LaBiO4 [C2/c, monoclinic], Cl(O) defect, Wyckoff position 8f (0.16, 0.29, 0.66) by r2SCAN with HSE06 band edges (remark: further charges may be stable) → (+1/−1) CTL above the VBM 2.21 eV, (+1/−1) CTL below the CBM 0.24 eV
3C-SiC [F-43m], V on Si's site by HSE06 hybrid DFT (remark: further charges may be stable) → (+1/0) CTL above the VBM 1.16 eV, donor ionization energy (+1/0) 1.07 eV, acceptor ionization energy (0/−1) 2.12 eV, (0/−1) CTL below the CBM 0.11 eV; vs experimental value: SiC (3C, F-43m): defect level above the valence band 1.7 eV (for V, donor, Si site, optical photoionization threshold, p-type, photo-EPR threshold), defect level below the conduction band 0.66 eV (for V, 300 K, donor); SiC (6H, P63mc): defect level above the valence band 2.4 eV (for V, acceptor), defect level below the conduction band 0.65 eV (for V, acceptor, V4+/V3+, V1/V2 level, DLTS)